Sn3SiSSe7 (P1, no. 1); PBEsol; conduction-band effective mass: 0.31 m_e